the reaction Ti(CH3)2Cp2* → Ti(CH3)2(Cp)* + (Cp)* on Si-terminated C54-TiSi2(111) precovered with 2.8 (Cp) per nm² (periodic surface cell of 1.82 square nanometres) was studied in RPBE//rev-vdW-DF2 (remark: the reactant is unbound in this method, so this means little), where its activation energy (Ea) relative to the adsorbed reactant state equals 2.79 eV.
Within RPBE//rev-vdW-DF2, dissociation of adsorbed CH into adsorbed C and H atoms on the Al/Ru-terminated RuAl(110) surface is found to have an activation energy (Ea) relative to the adsorbed reactant state of 1.01 eV.
the reaction MoO2F2* → MoO2F* + F* on Mo(110) precovered with 10.7 NH per nm² (1.12 nm² cell) was studied in optB88-vdW//rev-vdW-DF2 (remark: the same calculation in rev-vdW-DF2 missed its lab check on clean surfaces' barriers; the layer rearranges into a higher form than its reference, and a lower one may exist; the barrier may be too high, as the path starts above the reactants' lowest state), where its activation energy (Ea) relative to the adsorbed reactant state equals 0.89 eV.
Within r2SCAN+rVV10//rev-vdW-DF2, CH3C(CH)CH3(ads) → CH3C(C)CH3(ads) + H(ads) on Al-terminated D023-ZrAl3(110) (remark: the same calculation in rev-vdW-DF2 missed its lab check) is found to have an activation energy (Ea) relative to the adsorbed reactant state of 0.97 eV.
Within rev-vdW-DF2, the reaction cyclo[C(CH3)CH2CH2CH2CH2]* → cyclo[C(CH3)CH2CH2CH2CH]* + H* on Ir(100) (remark: this method missed its lab check) is found to have an activation energy (Ea) relative to the adsorbed reactant state of 0.23 eV.
the reaction HI* → H* + I* on Ru(0001) precovered with 1.3 dmpd per nm² (1.59 nm² cell, dmpd: 2,4-dimethylpentadienyl) was studied in optB88-vdW//rev-vdW-DF2 (remark: the same calculation in rev-vdW-DF2 missed its lab check on clean surfaces' barriers; an adsorbed state may be short-lived; the saddle is mainly another motion than the bond's breaking), where its activation energy (Ea) relative to the adsorbed reactant state equals 0.20 eV.
the reaction SiCl2I* → SiCl2* + I* on Co/Si-terminated CoSi2(110) was studied in RPBE//rev-vdW-DF2, where its activation energy (Ea) relative to the adsorbed reactant state equals 0.13 eV.
Within optB88-vdW//rev-vdW-DF2, the reaction Rh(MeCp)(chd)* → Rh(chd)* + (MeCp)* on Rh(111) precovered with 7.6 CO per nm² (1.57 nm² cell, chd: 1,3-cyclohexadiene) (remark: the same calculation in rev-vdW-DF2 missed its lab check on clean surfaces' barriers; the saddle is mainly another motion than the bond's breaking) is found to have an activation energy (Ea) relative to the adsorbed reactant state of 0.37 eV.